Simulation summary

According to PBEsol on r2SCAN geometries, Ca_i in a-C:H with 36 at.% H (mean over cells' lowest sites) (remark: not checked against measurements; the glass is a bond-switching model; charge or spin leaves the guest in some cells; inside a band) has a transition level above valence band (+2/+1) of -0.03 eV.
At the r2SCAN+rVV10 level, free-standing rs-MgO(210) (bulk space group Fm-3m, thickness of 11 cation layers) (bare) (remark: not checked against measurements) shows a spacing between cation layers 1 and 2 (counted from the surface, mean of both faces) of 0.955 Å, a spacing between cation layers 2 and 3 (counted from the surface, mean of both faces) of 0.734 Å, a spacing between cation layers 3 and 4 (counted from the surface, mean of both faces) of 1.080 Å, a spacing between cation layers 4 and 5 (counted from the surface, mean of both faces) of 0.909 Å and a spacing between cation layers 5 and 6 (counted from the surface, mean of both faces) of 0.936 Å.
At the harmonic transition-state theory on r2SCAN+rVV10//rev-vdW-DF2 level, Rh–C2H4 bond cleavage in adsorbed Rh(C2H4), giving Rh* + C2H4*, on Rh(111) (remark: the same calculation in rev-vdW-DF2 missed its lab check on barriers; the slab's lower magnetic state isn't used) shows a log10 of the forward rate constant in s⁻¹ (200 °C) of 7.4, a log10 of the forward rate constant in s⁻¹ (300 °C) of 8.2, a log10 of the forward rate constant in s⁻¹ (400 °C) of 8.8 and a log10 of the backward rate constant in s⁻¹ (300 °C, per site at unit coverages) of 11.1.
According to DFT (PBEsol), the band of the rock of CH3 bonded to Si (mixed with the Si-O stretch of OH bonded to Si; the highest in wavenumber of 3 such; 4 modes per cell) at the reacting site after the step O-H* + SiMe3(NMe2) → O-SiMe3* + HNMe2 on 4H-SiC(0001), with one OH on each top Si atom (1.0 nm² cell) (remark: an idealized termination; the product may have lower forms) has a harmonic wavenumber (intensity-weighted mean) of 827 cm-1.
According to transition-state theory on r2SCAN+rVV10, MoO2Cl2 adsorbed on a full inhibitor layer of 1,2,4-triazole (bound by triazole → C2H3N3*; 2.6 per nm²) on Mo (110), bare (1.54 nm² cell, gas at 10 Pa) (remark: not checked against measurements; with estimated vibrations) has a log10 of the equilibrium fractional coverage by the intact molecule, ignoring reactions (400 °C) of 0.0.
According to HSE06 on r2SCAN geometries, an O atom (bonded to 2 In and 1 Ga; 2.89 Å from the defect) at interstitial H (charge +1; as a hydroxyl; nearest metals Zn at 2.4 Å, In at 2.5 Å, Zn at 2.5 Å, In at 2.6 Å and In at 2.6 Å) in amorphous In-Ga-Zn oxide (In:Ga:Zn = 4:2:3) (remark: such values missed their lab check; a learned potential made the glass) has a quadrupole coupling C_Q of ¹⁷O of 5.26 MHz.
According to r2SCAN ΔSCF on r2SCAN+rVV10 geometries, a surface Si atom (bonded to 3 Co and 3 Si, and to C of the adsorbate; level with the adsorbate-free surface's top heavy atom) beside reacted AlMe2Cl (split into CH3AlCl (on Co and Si) and CH3 (on Si)) on bare CoSi2(111), ending in a Si-Co-Si trilayer (coverage 0.91 per nm²) (remark: its lab check passed, but had no case like this; other products may be lower) has a core-level Si 2p3/2 binding energy (from the Fermi level, calibrated to one measured line) of 98.98 eV, a core-level Si 2p3/2 binding-energy shift (relative to the substrate's own line) of -0.41 eV, an initial-state part of the Si 2p3/2 shift (relative to the substrate's own line) of -0.41 eV and a final-state (screening) part of the Si 2p3/2 shift (relative to the substrate's own line) of 0.00 eV.
At the r2SCAN+rVV10 level, the Al(110) surface carrying 17.8 adsorbed fluorine atoms per nm², with no termination before adsorption (0.90 nm² cell) (remark: a rebuilt layer, which a real surface needn't reach; from a provisional projection) shows a mean F-Al ICOHP (added F bonded to 2 Al) of -4.95 eV and a mean F-Al bond order ICOBI (added F bonded to 2 Al) of 0.37.
According to RPBE//r2SCAN+rVV10, a full inhibitor layer of acetone (bound by acetone → C3H5O* + ½ H2) on W (110), bare (1.48 nm² cell, 4.7 molecules per nm²) (remark: r2SCAN+rVV10 missed its lab check on layers' densities and losses) has a mean reaction energy per molecule of -0.12 eV and a reaction energy of putting back the most weakly held molecule of 0.37 eV.
At the r2SCAN+rVV10 level, the reaction OH* + AcOH → OAc* + H2O (AcOH = acetic acid) on beta-Si3N4 (0001) with 6.0 OH and 6.0 NH groups per nm² (1.50 nm² cell) (remark: this method missed its lab check on barriers; the slab has a lower form) shows an activation barrier (from the adsorbed state) of 1.82 eV and a transition-state energy (relative to the separated reactants) of 0.99 eV.
According to r2SCAN+rVV10, Na_W in free-standing monolayer 2H-WSe2 (remark: not checked against measurements) has a formation energy when neutral (from bcc Na and bcc W) of 3.83 eV.
At the optB88-vdW on rev-vdW-DF2 geometries level, an ordered monolayer of the thiol C12H26S (R-SH → RS* + ½ H2, R = dodecyl) on bare Ru(0001) (remark: this kind of calculation missed its lab check) shows a packing density with the lowest energy per molecule (out of 3.97, 4.54 and 5.29) of 3.97 molecules/nm².
At the scalar-relativistic r2SCAN level, an isolated pair of neutral Rh and Cd atoms (lowest electronic state found, spin-unrestricted) shows an expectation value of S² (0.8 Å apart) of 0.76, an expectation value of S² (0.9 Å apart) of 0.76, an expectation value of S² (1 Å apart) of 1.40, an expectation value of S² (1.1 Å apart) of 1.85, an expectation value of S² (1.2 Å apart) of 1.09 and an expectation value of S² (1.3 Å apart) of 0.79.
At the r2SCAN+rVV10 level, TiO2 in the brookite structure with substitution of 1 Te for Ti per 16 f.u. (stress-free) (remark: this method missed its lab check; these methods wrongly put other TiO2 phases below rutile; the brookite cell's phonons weren't tested) shows an energy relative to the rutile phase of -12.3 meV per formula unit.
According to r2SCAN+rVV10, initially bare amorphous HfO2, after adsorbing 5.0 HCl per nm² (1.20 nm² cell) (remark: a rebuilt layer, which a real surface needn't reach; from a provisional projection; one patch of a glass that a learned potential made) has a mean Cl-Hf ICOHP (added Cl bonded to 2 Hf) of -3.18 eV and a mean Cl-Hf bond order ICOBI (added Cl bonded to 2 Hf) of 0.48.
According to scalar-relativistic ωB97M-V, a single gas-phase pair of neutral Mo and Pd atoms (lowest electronic state found, classical scattering by the repulsive part of the potential, by centre-of-mass energy) (remark: not checked against measurements) has a momentum-transfer cross section (at 100 eV) of 4.60 Å², a momentum-transfer cross section (at 300 eV) of 3.04 Å², a momentum-transfer cross section (at 1000 eV) of 1.79 Å² and a momentum-transfer cross section (at 3000 eV) of 0.969 Å².
At the r2SCAN+rVV10//rev-vdW-DF2 level, CNH2(a) → NH2(a) + C(a) on TiAl(110) (γ phase, Al-terminated) (remark: the same calculation in rev-vdW-DF2 missed its lab check; the slab's lower magnetic state isn't used) shows an activation barrier from the adsorbed reactant of 0.73 eV.
At the ωB97X-D3(BJ) level, gaseous Ag(MeCp)⁺ (doublet, rearranged, cation of: (methylcyclopentadienyl)silver) shows a shortest Ag-C distance of 2.238 Å.
According to DFT (PBEsol), perovskite-type SrSnO3 ((111) film at -2% biaxial strain, space group P21/c, pseudocubic axes a ≤ b ≤ c) (remark: not checked against measurements) has a lattice constant a of 4.004 Å, a lattice constant b of 4.018 Å, a lattice constant c of 4.018 Å, a volume per formula unit of 64.58 Å³, a mean bond angle at the anions that join octahedra of 155.4 degrees and a largest deviation of a cell angle from 90° of 1.5 degrees.
At the LAK on r2SCAN geometries level, an O atom (bonded to 4 In at 2.11 to 2.33 Å) in In-Ga-Zn oxide (amorphous, 4:1:1 metal atomic ratio) (defect-free, quenched sample 3) (remark: such values missed their lab check; a learned potential made the glass) shows a quadrupole coupling C_Q of ¹⁷O of -1.62 MHz.
According to r2SCAN+rVV10 + SOC, neighbouring Se vacancies within a single Se atomic plane of free-standing monolayer 1T-PtSe2 (remark: an unsure charge correction; such values missed their lab check) has a transition level above valence band (+2/+1) of -0.72 eV, a transition level below conduction band (+2/+1) of 2.12 eV and a transition level relative to the vacuum level (+2/+1) of -6.47 eV.
According to rev-vdW-DF2, the reaction C2* → 2 C* on Ni/Si-terminated NiSi(010) (axes b < a < c) (remark: the surface itself rearranges) has a C-C distance in the transition state (breaking bond) of 1.99 Å, a magnitude of the transition state's imaginary frequency (rigid slab) of 335 cm-1, a net Bader charge on the adsorbate in the transition state of -2.88 e and a zero-point correction to the forward barrier of -0.06 eV.
According to harmonic transition-state theory on r2SCAN+rVV10//rev-vdW-DF2, TiBr4(a) → TiBr3(a) + Br(a) on the Al-terminated (110) face of Al3Ti (remark: the same calculation in rev-vdW-DF2 missed its lab check on barriers; may include the slab's own magnetism; the program warned about an electronic state; no saddle was found on the path) has a log10 of the forward rate constant in s⁻¹ (200 °C) of 11.2, a log10 of the forward rate constant in s⁻¹ (300 °C) of 11.8, a log10 of the forward rate constant in s⁻¹ (400 °C) of 12.1 and a log10 of the backward rate constant in s⁻¹ (300 °C, per site at unit coverages) of 12.0.
According to rev-vdW-DF2, Al(CH3)3* on Al/Ni-terminated NiAl(110) (remark: this method missed its lab check on binding energies) has a harmonic free energy of adsorption at 10 Pa (200 °C) of 0.44 eV, a harmonic free energy of adsorption at 10 Pa (300 °C) of 0.71 eV and a harmonic free energy of adsorption at 10 Pa (400 °C) of 0.98 eV.
At the rev-vdW-DF2 level, SiH2CH3 adsorbed on Si-terminated ZrSi2(021) (axes c < a < b) (remark: this method missed its lab check) shows a formation energy (against CH4(g), SiH4(g) and H2(g)) of -1.01 eV.
According to LAK on r2SCAN geometries, an O atom (bonded to 1 In and 3 Zn; 3.81 Å from the defect) at an O vacancy (charge +2; the missing O was bonded to 1 In, 1 Ga and 2 Zn; nearest metals Ga at 2.4 Å, In at 2.5 Å, Zn at 2.5 Å, Zn at 2.8 Å and Ga at 3.2 Å) in low-density a-InGaZnO4 model with ρ = 5.53 g·cm⁻³ (remark: such values missed their lab check; a learned potential made the glass) has a quadrupole coupling C_Q of ¹⁷O of 2.52 MHz.
According to ωB97M-V without VV10//ωB97X-D3(BJ), gaseous SnCl(OMe) (name: chloro(methoxo)tin) (remark: not checked against measurements) has a mean static electronic polarizability of 10.7 Å³.
At the PBE0-D3(BJ) level, the gas-phase reaction TiCp(OtBu)3 → TiCp(OH)(OtBu)2 + Me2C=CH2 (remark: not checked against measurements) shows a reaction enthalpy at 298 K of 80.4 kJ/mol and a reaction entropy at 298 K and 1 bar of 194 J/(mol K).
According to transition-state theory on HSE06-D3(BJ)//r2SCAN+rVV10, the reaction O-[C3H9Si]* + WF6 → O-WF5* + [C3H9Si]F at a full inhibitor layer of (dimethylamino)trimethylsilane (bound by SiMe3(NMe2) + H* → SiC3H9* + C2H7N; 2.8 per nm²), less one molecule per cell, on amorphous SiO2 film surface with an areal OH density of 4.1/nm² (1.45 nm² cell, gas at 10 Pa) (remark: not checked against measurements; one patch of a glass that a learned potential made; the slab has a lower form; with estimated vibrations) has a log10 of the net rate per site in s⁻¹, ignoring competing reactions (250 °C) of -17.0, a log10 of the net rate per site in s⁻¹, ignoring competing reactions (400 °C) of -13.3 and a log10 of the net rate per site in s⁻¹, ignoring competing reactions (550 °C) of -10.9.
At the r2SCAN+rVV10 level, the reaction HfCp(NMe2)3 → Hf(NMe2)3* + C5H5* (HfCp(NMe2)3 = (cyclopentadienyl)tris(dimethylamido)hafnium) on clean (001) surface of C54-TiSi2 (1.57 nm² cell) (remark: this method missed its lab check on barriers; a higher saddle may lie on the way; the slab has a lower form) shows a transition-state energy (relative to the separated reactants) of -1.81 eV.
At the DFT (r2SCAN) level, ZrNiBi (F-43m) (r2SCAN structure) shows a mean Fermi velocity of 4.70 ×10⁵ m/s.
At the DFT (PBEsol) level, Sc-doped wurtzite GaN with Sc on 16.7% of cation sites ((0001) film at +1% biaxial strain, one quasi-random Ga40Sc8N48 cell, uniform polarization reversal through the layered hexagonal structure) shows a spontaneous polarization (half the charge switched along c) of 121.8 μC/cm².